unmodified anatase TiO2(001), etch step CH2F2(g) → CH2 (on 2 O) + 2 F (each on 1 Ti), with the surface's Ti-O and Ti-O parted (CH2F2 breaking its C-F bond), 1.28 nm² supercell; r2SCAN+rVV10 (remark: the surface is metastable, as it has a lower form); Bader charge of the reacting Ti atom in the activated complex 2.31 e; Bader charge of the reacting O atom in the activated complex -0.95 e; Bader charge of the reacting C atom in the activated complex 0.89 e; Bader charge of the reacting F atom in the activated complex -0.63 e